1. MnCo3Ir12 (space group P4/mmm, No. 123): r²SCAN mean atomic volume 13.6 Å3/atom
2. BaB5O7F3 (space group Cmc21): r²SCAN mean atomic volume 11.9 Å3/atom
3. BaLa2Te3 (space group P-3m1): r2SCAN+rVV10 mean atomic volume 36.4 Å3/atom
4. LaYSe3 (space group Pmmn): r2SCAN+rVV10 mean atomic volume 26.8 Å3/atom
5. KMgScS3 (space group P21/m, No. 11): r2SCAN+rVV10 mean atomic volume 24.3 Å3/atom
6. C16H16BeN2O3 (space group P-1): r2SCAN+rVV10 mean atomic volume 9.2 Å3/atom
7. K4LiNp3O12 (space group Im-3m, No. 229): r²SCAN mean atomic volume 15.3 Å3/atom
8. Y2AuB2 (space group Cmmm, No. 65): r²SCAN mean atomic volume 16.9 Å3/atom
9. TiMo2 (space group I4/mmm): r²SCAN mean atomic volume 15.7 Å3/atom
10. Sc2ZrP3 (space group Pnma, No. 62): r²SCAN mean atomic volume 18.6 Å3/atom
11. LaY2Au2 (space group P4/mbm, No. 127): r²SCAN mean atomic volume 26.4 Å3/atom
12. Rb2Ag2SeS (space group Amm2, No. 38): r2SCAN+rVV10 mean atomic volume 33.3 Å3/atom
13. Mn3Rh3Pt2 (space group Cmmm, No. 65): r²SCAN mean atomic volume 14.2 Å3/atom
14. Sc2MgCoC (space group P4/mmm): r²SCAN mean atomic volume 15.9 Å3/atom
15. Rb2GaAlS4 (space group Fddd, No. 70): r2SCAN+rVV10 mean atomic volume 27.7 Å3/atom
16. Bi3Zn2Ta3O14 (space group R-3m, No. 166): r²SCAN mean atomic volume 12.8 Å3/atom